According to r²SCAN+rVV10, POCl2F (P21/c, monoclinic) has an energy above the convex hull of 11 meV per atom, an E_coh per atom of 3.71 eV atom⁻¹ and a ρ_calc of 2.20 g/cm^3.
At the r²SCAN shifted to the HSE06 gap level, YAgS2 (Imma, orthorhombic) shows a static refractive index n(0) of 2.54, an ε_∞ of 6.46, a refractive index at 589 nm of 2.72, a birefringence in the long-wavelength limit of 0.138, a birefringence Δn at 589 nm of 0.178 and a direct absorption onset at α = 1 μm⁻¹ of 3.26 eV.